DFT results

At the HISS level, a silicon vacancy near the interface of HfO₂/SiO₂ on the (110) surface of Si (0.6 Å into the Si from interface 4, the lower (110) face of Si against SiO2, at a site bonded to 1 O + 3 Si) (remark: one site in one model; shallow levels aren't counted; the defect moves or rebonds away from this site; includes a wider rearrangement of the stack) shows a q(E_F = E_VBM), Si of 2 e and an equilibrium defect charge for the Fermi level at E_C of Si of 0.00 e.